Calculated properties

Q: What does r²SCAN give for Sc3Ru2Pd (P4/mmm)?
A: The superconducting critical temperature T_c at μ* = 0.10 is 0.00 K and the superconducting critical temperature T_c at μ* = 0.16 is 0.00 K.

Task: estimate the r²SCAN result for cubic Laves phase HfW2.
Answer: superconducting critical temperature T_c at μ* = 0.10 0.00 K and superconducting critical temperature T_c at μ* = 0.16 0.00 K

Task: estimate the r²SCAN result for body-centered cubic K.
Answer: superconducting critical temperature T_c at μ* = 0.10 0.00 K and superconducting critical temperature T_c at μ* = 0.16 0.00 K

Task: estimate the r²SCAN result for Li2AgPb (F-43m, cubic).
Answer: superconducting critical temperature T_c at μ* = 0.10 0.74 K and superconducting critical temperature T_c at μ* = 0.16 0.19 K

Task: estimate the r²SCAN result for BaPdGe3 (I4mm, tetragonal).
Answer: superconducting critical temperature T_c at μ* = 0.10 1.4 K and superconducting critical temperature T_c at μ* = 0.16 0.35 K

Q: What does r²SCAN give for La2MgGa7 (P-4m2, tetragonal)?
A: The superconducting critical temperature T_c at μ* = 0.10 is 5.0 K and the superconducting critical temperature T_c at μ* = 0.16 is 2.7 K.

Task: estimate the r²SCAN result for Ba3Ge5 (Cmcm, orthorhombic).
Answer: superconducting critical temperature T_c at μ* = 0.10 1.5 K and superconducting critical temperature T_c at μ* = 0.16 0.40 K

Task: estimate the r²SCAN result for La2RhSi3 (P6/mmm).
Answer: superconducting critical temperature T_c at μ* = 0.10 0.00 K and superconducting critical temperature T_c at μ* = 0.16 0.00 K

Task: estimate the PBEsol + SOC result for rock salt ThC (Fm-3m, cubic).
Answer: superconducting critical temperature T_c at μ* = 0.10 18 K and superconducting critical temperature T_c at μ* = 0.16 11 K

Q: What does r²SCAN give for La2Cu2GeSi (P-6m2, hexagonal)?
A: The superconducting critical temperature T_c at μ* = 0.10 is 0.00 K and the superconducting critical temperature T_c at μ* = 0.16 is 0.00 K.

Task: estimate the r²SCAN result for Ni2In3 (P-3m1, trigonal).
Answer: superconducting critical temperature T_c at μ* = 0.10 0.00 K and superconducting critical temperature T_c at μ* = 0.16 0.00 K

Q: What does r²SCAN give for Ni2Ga2Al (P-3m1)?
A: The superconducting critical temperature T_c at μ* = 0.10 is 0.00 K and the superconducting critical temperature T_c at μ* = 0.16 is 0.00 K.

Q: What does r²SCAN give for Y4Ga6Al7 (Im-3m)?
A: The superconducting critical temperature T_c at μ* = 0.10 is 0.90 K and the superconducting critical temperature T_c at μ* = 0.16 is 0.15 K.

Task: estimate the PBEsol + SOC result for Hf5MnZn4 (P4/mmm).
Answer: superconducting critical temperature T_c at μ* = 0.10 0.00 K and superconducting critical temperature T_c at μ* = 0.16 0.00 K

Task: estimate the r²SCAN result for Zr5Rh3 (P63/mcm, hexagonal).
Answer: superconducting critical temperature T_c at μ* = 0.10 8.9 K and superconducting critical temperature T_c at μ* = 0.16 6.4 K

Task: estimate the PBEsol + SOC result for Mg2Pt (I4/mcm, tetragonal).
Answer: superconducting critical temperature T_c at μ* = 0.10 0.00 K and superconducting critical temperature T_c at μ* = 0.16 0.00 K

Task: estimate the r²SCAN result for SrPdP (P63/mmc, hexagonal).
Answer: superconducting critical temperature T_c at μ* = 0.10 1.3 K and superconducting critical temperature T_c at μ* = 0.16 0.34 K

Task: estimate the r²SCAN result for WN (Cm, monoclinic).
Answer: superconducting critical temperature T_c at μ* = 0.10 0.00 K and superconducting critical temperature T_c at μ* = 0.16 0.00 K

Task: estimate the r²SCAN result for La2Y2Rh3 (I213, cubic).
Answer: superconducting critical temperature T_c at μ* = 0.10 1.8 K and superconducting critical temperature T_c at μ* = 0.16 0.83 K

Task: estimate the r²SCAN result for Ca4Cu3Zn (Pmm2, orthorhombic).
Answer: superconducting critical temperature T_c at μ* = 0.10 0.00 K and superconducting critical temperature T_c at μ* = 0.16 0.00 K

Q: What does PBEsol give for RhSe2 (Pnma)?
A: The superconducting critical temperature T_c at μ* = 0.10 is 0.00 K and the superconducting critical temperature T_c at μ* = 0.16 is 0.00 K.

Q: What does r²SCAN give for SrAg2Al5 (Immm, orthorhombic)?
A: The superconducting critical temperature T_c at μ* = 0.10 is 0.23 K and the superconducting critical temperature T_c at μ* = 0.16 is 0.00 K.

Q: What does r²SCAN give for MoB (I41/amd, tetragonal)?
A: The superconducting critical temperature T_c at μ* = 0.10 is 1.5 K and the superconducting critical temperature T_c at μ* = 0.16 is 0.22 K.

Task: estimate the r²SCAN result for Sc4AsTe3 (Cmmm, orthorhombic).
Answer: superconducting critical temperature T_c at μ* = 0.10 0.11 K and superconducting critical temperature T_c at μ* = 0.16 0.00 K